Simulation summary

gas-phase dissociative ionization e⁻ + RhCp(CO)(N2) → Rh(CO)(N2) + Cp⁺ + 2 e⁻ by PBE0-D3(BJ)//ωB97X-D3(BJ) (remark: not checked against measurements) -> Eth (thermochemical, 0 K) 11.44 eV
bare CoSi2(111), ending in a Si-Co-Si trilayer, C atom (bonded to 3 H and C; one of 4 alike) of intact adsorbed Zr(NEtMe)4, coverage 0.91 per nm² by r²SCAN+rVV10 -> d_C-H 1.09 Å, C–C bond length 1.52 Å, vertical offset Δz from the highest non-H atom of the pre-adsorption surface 3.1 Å
Si(001)-(2×1):H surface (termination intact outside the sites involved), band of the twist of SiH2 bonded to two Si (mixed with the rock of SiH3 bonded to Si; wag of SiH2 bonded to two Si; one mode per cell) at the reacting site after the step Si2H6(g) → Si2H5* + H* (at the two atoms of one dimer (bare Si and bare Si)), 2.4 nm² cell by r²SCAN+rVV10 (remark: the product may have lower forms) -> assigned motion's contribution to the vibrational band 51 %
a-HfSiO4, reaction Hf-O + H2O → Hf-OH + H-O of one molecule with one Hf-O bond, at one 2.07 Å bond picked as typical, with the attacked Hf bonded to 6 O, and the leaving O to 3 Hf at angles of 98° and 138° to the bond by PBE0-D3(BJ) on r²SCAN+rVV10 geometries (remark: a learned potential made the glass) -> computed band gap at Γ of the host cell before the molecule is added 6.72 eV, computed HOMO–LUMO gap of the reactant-complex cell at Γ 6.79 eV
freestanding HfO2 membrane with (101) faces and 8 cation layers, derived from the polar oIII polymorph (Pca2_1), polar axis c, with 3 × (O replaced by NH) on each face per 36 Å² cell by r²SCAN+rVV10 (remark: not checked against measurements; it may have no barrier to the lower form; only metastable) -> bulk-referenced out-of-plane strain between cation planes 7 and 8 (labeled from the face with positive bound polarization charge) -11.7 %
amorphous MoO3 with 4.1 OH per nm² (a model of molybdenum's native oxide), reaction OH* + H2 → H* + H2O, 1.46 nm² cell, gas at 10 Pa by transition-state theory on HSE06-D3(BJ)//r²SCAN+rVV10 (remark: r2SCAN+rVV10 missed its lab check on barriers; a higher saddle may lie on the way; a lower path may exist; one patch of a glass that a learned potential made; other bonds change too) -> log10 of the net rate per site in s⁻¹ at 150 °C, for this reaction in the absence of competing ones -17.9, log10 of the net rate per site in s⁻¹ at 250 °C, for this reaction in the absence of competing ones -13.2, log10 of the net rate per site in s⁻¹ at 350 °C, for this reaction in the absence of competing ones -10.1, log10 of the net rate per site in s⁻¹ at 450 °C, for this reaction in the absence of competing ones -7.9
free-standing (-101) slab of monoclinic (P21/c) ZrO2 with 8 cation layers, with 4 H2O taken up on each face per 35 Å² cell by r²SCAN+rVV10 (remark: not checked against measurements; some molecules are loosely bound and turn easily; sensitive to the arrangement of H; the k-mesh can miss a band edge) -> Eea relative to the bulk conduction-band edge (mean of both sides) 2.11 eV
amorphous In-Ga mixed oxide with a molar In-to-Ga ratio of 3:1, O atom (bonded to 4 In; 3.46 Å from the defect) at interstitial H (charge -1; as a hydroxyl; nearest metals Ga at 2.5 Å, Ga at 2.5 Å, In at 2.5 Å, In at 2.6 Å and In at 2.7 Å) by r2SCAN (remark: not checked against measurements; a learned potential made the glass; metals trap two of the electrons, and in HSE06 such forms are almost never as stable as charge +1; without the cell's charged background, about 0.2 eV higher per unit of positive charge; with the core hole its sign may differ) -> initial-state oxygen 1s core-electron binding energy minus its mean value in the film without defects 0.22 eV, initial-state contribution to the O 1s binding energy shift, referenced to the same atom with no defect present 0.10 eV
bare a-Al2O3, reaction Al(CF3COO)2* + CF3COOH(g) → Al(CF3COO)3* + H* (on O) at a top Al atom (originally bonded to 3 O), 1.11 nm² cell by RPBE//r²SCAN+rVV10 (remark: not checked against measurements; crowded by its periodic images; one patch of a glass that a learned potential made) -> reaction energy of the ligand uptake step -0.38 eV
hcp-Ru STGB (20-21)[1-210] with P solute, one solute atom per 0.72 nm² by PBEsol (remark: only its sign in r2SCAN was checked against measurements) -> effect of solute on work of separation, per solute atom, Rice-Wang (positive = cohesion-enhancing, negative = embrittling), without solute rearrangement to other surface sites -1.15 eV
Ga–As bond cleavage in Ga(OH)2(H2O)-AsH2 (a cluster model of GaAs) by HBr in aqueous solution, 3 further explicit waters, etchant at 1 mol/L, its parts already together, a path on which the metal first binds the new group by PBE0-D3(BJ)/SMD//B3LYP-D4 (remark: this method missed its lab check; in ωB97M-V/SMD it lies below a neighboring minimum, so is no barrier from that side; includes the metal's uptake of water; the metal may hold too few waters) -> Gibbs free energy change from the isolated reactants to transition state 3 (gallium–arsenic bond scission) at 25 °C -6.7 kJ mol⁻¹
gaseous NH2Cl, name: chloroamine by r²SCAN-D4//ωB97X-D3(BJ) (remark: this method's mean absolute error is over its lab check's limit) -> vertical ionization energy 10.13 eV
elementary step SiHCl* + * → SiH* + Cl* on W(110) by RPBE//rev-vdW-DF2 -> ETS − EIS, with the adsorbed reactant as initial state 0.77 eV
wurtzite AlN with 8.33% Lu on the cation sublattice, (0001) film at -1% biaxial strain, one quasi-random Al44Lu4N48 cell by r²SCAN+rVV10 (remark: not checked against measurements) -> piezoelectrically stiffened longitudinal sound velocity along the c axis 9.59 km s⁻¹
interfacial Si in the Rh(111)/Al2O3(0001) coincidence interface (alpha polymorph of Al2O3, Al-terminated), one solute atom per 0.75 nm², matched at 3:1 surface cells, rotated by 30°, Al2O3 strained by -2.2% and -2.2% by r2SCAN (remark: not checked against measurements; an idealized interface, with no sites tried inside the Al2O3; the cell's two interfaces act on each other across the thin layer; the host has moments that may be an artifact) -> ΔE_seg for the most stable segregation site, bulk Rh substitutional reference (negative = attractive) -0.43 eV
third transition state in the aqueous cleavage of the Sn-O bond of Sn(OH)3-OSn(OH)3 (a cluster model of SnO2) by NH2OH (by its O), 3 further explicit waters, etchant at 1 mol/L, a path on which the metal first binds the new group; at this point: 2 H transfers by B3LYP-D4/C-PCM -> Sn-O bond distance (bond to the leaving group) 2.411 Å, imaginary frequency magnitude 683 cm⁻¹
gaseous InMe3(NH3)⁺, doublet, cation of: amminetrimethylindium by ωB97X-D3(BJ) -> Hirshfeld charge on In 0.66 e, least positive Hirshfeld (stockholder) charge on one coordinated methyl group -0.08 e, max. Hirshfeld charge on one Me ligand 0.19 e, net Hirshfeld charge on coordinated NH₃ 0.30 e, In Hirshfeld spin population 0.12, lowest spin population on any one methyl ligand from Hirshfeld analysis 0.04
amorphous SiO2 with 4.1 OH/nm², HfCl4 adsorbed on a full inhibitor layer of pivalic acid (bound by tBuCOOH + OH* → C5H9O2* + H2O; 2.8 per nm²), 1.45 nm² cell, gas at 10 Pa by transition-state theory on ωB97M-V//r²SCAN+rVV10 (remark: not checked against measurements; one patch of a glass that a learned potential made; the slab has a lower form; with estimated vibrations) -> lg θeq for molecular adsorption at 250 °C, with no reactions considered -1.0
face-centered cubic rhodium, diffusion of the Mn_Rh-V_Rh complex, path: the lowest for long-range travel by RPBE (remark: a rival form or path lies close; the same calculation in PBEsol missed its lab check) -> lowest eigenvalue of the saddle-point elastic dipole tensor relative to the orientation-averaged ground state (positive for lattice expansion) -0.6 eV, ΔP2 (ΔP1 ≤ ΔP2 ≤ ΔP3), principal values of the saddle-point elastic dipole minus the orientation-averaged ground-state dipole, positive = expansive 0.3 eV, ΔP_max, largest principal elastic dipole of the transition state after subtracting the orientation-averaged ground-state dipole (positive for dilatation of the crystal) 9.9 eV
electron-impact dissociative attachment of InFBr2 gas forming InBr2 and F⁻ by B2GP-PLYP-D3(BJ)//ωB97X-D3(BJ) (remark: not checked against measurements) -> Eth (thermochemical, 0 K) 1.03 eV
amorphous In2O3, O atom (bonded to 4 In; 3.96 Å from the defect) at interstitial H (charge -1; as a hydroxyl; nearest metals In at 2.6 Å, In at 2.7 Å, In at 2.8 Å, In at 2.9 Å and In at 2.9 Å) by r2SCAN (remark: such values missed their lab check; a learned potential made the glass; it may ionize in a larger cell; metals trap two of the electrons, and in HSE06 such forms are almost never as stable as charge +1; includes a lasting rearrangement of the glass; the sign means little, as η is near 1) -> nuclear quadrupole coupling constant C_Q of ¹⁷O 1.48 MHz, η (EFG) 0.93
gas-phase reaction AsH2(hmds) → AsH + SiMe3(NHSiMe3), hmds: bis(trimethylsilyl)amido by ωB97M(2)//PBE0-D3(BJ) (remark: not checked against measurements) -> enthalpy of reaction at 298 K 125.9 kJ mol⁻¹
amorphous InGaZnO4, Ga atom (bonded to 4 O; 3.22 Å from the defect) at an O vacancy holding one H (charge -1; as H on metal; the missing O was bonded to 1 Ga and 2 Zn; nearest metals Ga at 1.7 Å, Zn at 1.9 Å, Zn at 2.1 Å, Ga at 3.2 Å and Ga at 3.6 Å) by r2SCAN (remark: not checked against measurements; a learned potential made the glass; it may ionize in a larger cell; metals trap two of the electrons, and in HSE06 such forms are almost never as stable as charge +1; without the cell's charged background, about 0.2 eV higher per unit of positive charge; with the core hole its sign may differ) -> initial-state gallium 1s core-electron binding energy minus its mean value in the film without defects 0.16 eV, initial-state contribution to the Ga 1s binding energy shift, referenced to the same atom with no defect present -0.08 eV
bare (111) surface of Cu2O, ordered monolayer of the phosphonic acid C11H25O3P (R-PO(OH)2 → RPO3H* + H*, R = undecyl, H* on a surface anion), 3.23 molecules per nm², 1 per cell by rev-vdW-DF2 (remark: a non-stoichiometric surface may be more stable; includes a rearrangement of the surface) -> number of tail bonds in the gauche conformation 0 per cell, ⟨N_bonds⟩ (molecule–surface) 1 per molecule, d(O_mol–Cu_surf) 1.85 Å